- Al$_3$Zr (Pm$\bar{3}$m), (O$_\text{i}$ + Vac$_\text{Al}$) complex: RPBE + defect scattering theory (remark: not checked against measurements; probably only metastable against splitting into two defects) dρ_0/dc (c → 0) 14.7 μΩ cm per at.%
- Cu$_3$Al (Pmmn), (O$_\text{i}$ + Vac$_\text{Cu}$) complex, Cu vacancy on Wyckoff position 4e, cell setting a < b: r2SCAN + defect scattering theory (remark: not checked against measurements) Tr(Δρ$_0$)/(3c) (c → 0) 12.9 μΩ cm per at.%, a-axis residual resistivity per atomic percent in the dilute limit 10.0 μΩ cm per at.%, specific residual resistivity along the b axis (dilute limit) 15.1 μΩ cm per at.%, c-axis residual resistivity per atomic percent in the dilute limit 13.4 μΩ cm per at.%
- Cu$_2$Al$_3$ (P$\bar{3}$m1), C at a vacancy of Cu near Cu on Al's site, replacing a single Al atom at Wyckoff position 2d: RPBE + defect scattering theory (remark: not checked against measurements; may depend on the cell's size) Tr(Δρ$_0$)/(3c) (c → 0) 31.9 μΩ cm per at.%
- AuAl (P2$_1$/m), N at a vacancy of Au near Au on Al's site, replacing one 2e Al atom whose nearest neighbor is Au at 2.59 Å, cell with β = 92°: LAK + defect scattering theory (remark: not checked against measurements; may depend on the cell's size; probably only metastable against splitting into two defects) Tr(Δρ$_0$)/(3c) (c → 0) 34.4 μΩ cm per at.%
- PdSi (Pnma), off-center Cl on Pd's site: RPBE + defect scattering theory (remark: not checked against measurements; only metastable, as the same atoms are lower as a pair) Tr(Δρ$_0$)/(3c) (c → 0) 38.0 μΩ cm per at.%
- Al$_2$Y (Fd$\bar{3}$m), added Y atom, having replaced one Al by kick-out, that Al pushed off its site: LAK + defect scattering theory (remark: not checked against measurements; less reliable, as a host atom has left its site) dρ_0/dc (c → 0) 72.2 μΩ cm per at.%
- TiSi$_2$ (Fddd), (B$_\text{i}$ + Vac$_\text{Ti}$) complex, in a hole beside the vacant site, with a the shortest axis and c the longest: LAK + defect scattering theory (remark: not checked against measurements; another form has nearly the same energy) Tr(Δρ$_0$)/(3c) (c → 0) 34.3 μΩ cm per at.%